First-principles data

1. LaPtGe2 (space group P21/m): HSE06 mean density of states in a window of roughly ±0.4 eV centred on EF 0.303 states/eV per atom
2. Mo2NbV6 (space group C2/m, no. 12): HSE06 (remark: doubtful: it includes the strain energy of another functional's geometry) E_f -0.05 eV per atom
3. F6RbRu (space group R-3m, no. 166): PBEsol max. atomic spin moment ms 1.723 μB
4. rhombohedral perovskite GaLaO3, neutral La-on-Ga antisite (La_Ga), 30-atom cell, from the pure elements: PBEsol+D3 (remark: doubtful: it includes the strain energy of another functional's geometry) defect formation enthalpy ΔHf -0.32 eV
5. BaAg2BSe4 (space group I-42m): r²SCAN+SOC mean density of states in a window of roughly ±0.4 eV centred on EF 0.337 states/eV per atom
6. Ga4Pt3Y2Zn (space group C222, no. 21), Cu atom occupying a Pt lattice site (Cu_Pt) (4-fold site), 1 in 9: MS-PBEl (remark: doubtful: it includes the strain energy of another functional's geometry) energy of substitution 1.34 eV
7. CuPt4 (110) surface (space group I4/m, no. 87), 12.9 Å film: v2-sregTM vacuum work function 5.35 eV
8. BiCu2LaO2Se2 (space group P4mm, no. 99), Sb atom occupying a Se lattice site (Sb_Se) (site 2 of 2), 1 in 8: HSE06 theoretical HOMO-LUMO energy gap ΔEHL 0.000 eV, max. atomic spin moment ms 0.245 μB
9. Fe3V (space group Fmmm, no. 69): SCAN+rVV10 (remark: doubtful) theoretical energy band gap 0.00 eV
10. PdPtScZn (100) surface (space group I-4m2, no. 119), 6.1 Å film: r2SCAN mean NN distance 2.667 Å, film thickness t from the outermost nuclear positions 4.478 Å, shortest interatomic distance d_min 2.598 Å
11. CoRh2Sn (100) surface (space group I4/mmm, no. 139), 8.0 Å film: PBEsol+DMFT largest screened d-shell local moment in the paramagnetic phase 1.862 μB, largest instantaneous d-shell magnetic moment 1.988 μB
12. BaBi4Br2O6 (space group I4/mmm, no. 139), neutral missing Bi atom (V_Bi) (site 2 of 2), 26-atom cell: r²SCAN+D3(BJ) mean density of states in a window of roughly ±0.4 eV centred on EF 0.133 states/eV per atom
13. MgRh4TiZn2 (space group P4/mmm, no. 123), neutral missing Zn atom (V_Zn) (site 2 of 2), 32-atom cell, from the pure elements: GAM (remark: doubtful: it includes the strain energy of another functional's geometry) defect formation enthalpy ΔHf 3.30 eV
14. LiCaAs, (001) film, about 8 Å thick, with Cd for the outermost Ca: PBEsol valence band maximum below the vacuum level 3.99 eV
15. Au8AgZn6, (0001) film, about 11 Å thick (on the ordered crystal's own axes), with Cu for the outermost Au: PBEsol (remark: doubtful) mean density of states in a window of roughly ±0.2 eV centred on EF 0.334 states/eV per atom
16. In4AlN2As3 (space group Cm), Sn substituting for In (next to 4 As), 1 in 12: r2SCAN unit-cell edge length a 6.823 Å, unit cell dimension b 3.939 Å, c 16.42 Å, average bond length at the dopant site (4 nearest neighbors) 2.565 Å, volume change per atom 0.667 %
17. OsV (space group Pm-3m, no. 221), neutral missing vanadium atom (Va_V), 32-atom cell, Os-rich: PBEsol defect formation enthalpy ΔHf 0.99 eV
18. Ta5W3 (space group Im-3m, no. 229): BLYP mean atomic volume 17.9 Å³/atom
19. CaGe2IrMn (space group I-4m2, no. 119): v2-sregTM mean density of states in a window of roughly ±0.2 eV centred on EF 0.305 states/eV per atom, spin polarisation in the vicinity of the Fermi level 2.20 %, max. atomic spin moment ms 2.877 μB
20. AuBaO2 (space group C2/m, no. 12): r2SCAN shortest interatomic distance d_min 2.018 Å
21. Ga4HfZn2Zr (space group I4/mmm, no. 139): PET-OMat-S (machine-learned potential) mean atomic volume 16.8 Å³/atom
22. AsBi3PSc5 (space group Imm2, no. 44): PBEsol mean atomic volume 23.2 Å³/atom
23. chalcopyrite AgGaSe2 (space group I-42d): PBEsol theoretical energy band gap 0.23 eV; vs lab value: band gap = 1.8 eV
24. Mg2Sr3Zn7 (100) surface (space group C2/m, no. 12), 14.0 Å film: PBEsol vacuum work function 3.09 eV